Computed values

DFT-r2SCAN gives LaNiO3 (lanthanum nickel oxide) (R-3c, no. 167) a mass density of 7.24 g/cm^3, a decomposition energy (negative if stable) of -74 meV/atom, a cohesion energy of 5.91 eV atom⁻¹ and a N(EF) of 0.12 per eV per atom. Experimentally, it has a density of 7.212 g/cm³ (perovskite, from unit-cell volume).
DFT-r2SCAN gives EuSO4 (europium(II) sulfate) (P-3m1, no. 164) a mass density of 4.58 g/cm^3, a decomposition energy (negative if stable) of 137 meV/atom and a cohesion energy of 4.97 eV atom⁻¹. In experiments on EuSO4 (BaSO4 type, Pnma), the density is 5.409 g/cm³ (X-ray diffraction).
DFT-r2SCAN gives chalcopyrite silver indium diselenide a mass density of 5.62 g/cm^3 and a decomposition energy (negative if stable) of -43 meV/atom. Measurements on it find a density of 5.81 g/cm³ (chalcopyrite, X-ray).
r2SCAN+D4 predicts that Au6SeS3 (P2, no. 3) has a mass density of 9.55 g/cm^3.
r2SCAN+rVV10 predicts that Cs2AgBi (Cmme) has a mass density of 5.51 g/cm^3, a decomposition energy (negative if stable) of 50 meV/atom and a cohesion energy of 2.19 eV atom⁻¹.
DFT-r2SCAN gives intermetallic Ag3Al (Pm-3m, no. 221) a mass density of 8.74 g/cm^3, a decomposition energy (negative if stable) of 42 meV/atom, a cohesion energy of 3.07 eV atom⁻¹ and a N(EF) of 0.28 per eV per atom. Measurements on Ag3Al (Mn type (cP20), P4332) find a density of 8.7 g/cm³.
DFT-PBE predicts that LiNiRhF6 (lithium nickel rhodium fluoride) (P42nm, no. 102) has a mass density of 4.55 g/cm^3, a decomposition energy (negative if stable) of -20 meV/atom and a cohesion energy of 4.04 eV atom⁻¹.
DFT-r2SCAN gives Cs3Au3Sb2 (cesium gold antimonide) (R-3m, no. 166) a mass density of 6.80 g/cm^3, a decomposition energy (negative if stable) of -40 meV/atom and a cohesion energy of 2.76 eV atom⁻¹.
DFT-r2SCAN predicts that ScNi2BeZn2 (P6/mmm) has a mass density of 6.41 g/cm^3, a decomposition energy (negative if stable) of 59 meV/atom, a cohesion energy of 3.71 eV atom⁻¹ and a N(EF) of 0.71 per eV per atom.
DFT-r2SCAN predicts that KTe (dipotassium ditelluride) (I4/mcm, no. 140) has a mass density of 3.88 g/cm^3, a decomposition energy (negative if stable) of 15 meV/atom, a cohesion energy of 2.56 eV atom⁻¹ and a N(EF) of 0.32 per eV per atom.
DFT-r2SCAN gives Ruddlesden-Popper K3Zn2F7 a mass density of 3.66 g/cm^3, a decomposition energy (negative if stable) of -1 meV/atom and a cohesion energy of 3.83 eV atom⁻¹.
DFT-PBE gives T′-La2PdO4 a mass density of 7.03 g/cm^3, a decomposition energy (negative if stable) of 58 meV/atom, a cohesion energy of 6.08 eV atom⁻¹ and a N(EF) of 0.45 per eV per atom. As measured, La2PdO4 (I4/mmm) has a density of 7.177 g/cm³ (powder, X-ray).
DFT-r2SCAN gives TiMnNi2Ga2 (P63/mmc) a mass density of 7.56 g/cm^3, a decomposition energy (negative if stable) of 21 meV/atom, a cohesion energy of 4.27 eV atom⁻¹ and a N(EF) of 0.46 per eV per atom.
DFT-r2SCAN predicts that Ba2CuWO6 (I4/mmm) has a mass density of 7.61 g/cm^3, a decomposition energy (negative if stable) of 9 meV/atom and a cohesion energy of 5.80 eV atom⁻¹.
r2SCAN+rVV10 gives CuAlTe2 (I-42d) a mass density of 5.31 g/cm^3, a decomposition energy (negative if stable) of -32 meV/atom and a cohesion energy of 3.62 eV atom⁻¹. Measurements on CuAlTe2 (I-42d) find a density of 5.5 g/cm³ (chalcopyrite).
DFT-PBE gives TiTaOs2 (Fm-3m) a mass density of 16.29 g/cm^3, a decomposition energy (negative if stable) of 2 meV/atom, a cohesion energy of 8.04 eV atom⁻¹ and a N(EF) of 0.81 per eV per atom.
DFT-r2SCAN gives KIr2B (potassium iridium boride) (P4/mmm, no. 123) a mass density of 8.04 g/cm^3, a cohesion energy of 4.96 eV atom⁻¹ and a N(EF) of 0.56 per eV per atom.
DFT-PBE predicts that BaCrS2 (Cmcm) has a mass density of 4.14 g/cm^3, a decomposition energy (negative if stable) of 32 meV/atom and a cohesion energy of 4.37 eV atom⁻¹.
DFT-PBE predicts that KMnAlH7 (potassium manganese aluminum hydride) (Cmme, no. 67) has a mass density of 2.33 g/cm^3, a decomposition energy (negative if stable) of 50 meV/atom and a cohesion energy of 2.49 eV atom⁻¹.
r2SCAN+U gives low-temperature clinopyroxene LiVSi2O6 a mass density of 3.38 g/cm^3 and a decomposition energy (negative if stable) of -15 meV/atom.
DFT-r2SCAN predicts that intermetallic CaAg3Ga2 (Imma, no. 74) has a mass density of 7.04 g/cm^3, a cohesion energy of 2.96 eV atom⁻¹ and a N(EF) of 0.36 per eV per atom.
r2SCAN+U gives Cs2NaCrF6 (R-3m) a mass density of 4.46 g/cm^3 and a decomposition energy (negative if stable) of -42 meV/atom.
DFT-r2SCAN gives cubic BaF2 (Fm-3m) a mass density of 4.90 g/cm^3 and a cohesion energy of 5.45 eV atom⁻¹. When it is measured, the density is 4.78 g/cm³ (cubic) and the cohesive energy is 5.31 eV per atom (heats of formation).
DFT-r2SCAN gives W3Ir (P63/mmc) a mass density of 19.92 g/cm^3, a decomposition energy (negative if stable) of 324 meV/atom, a cohesion energy of 7.58 eV atom⁻¹ and a N(EF) of 1.13 per eV per atom.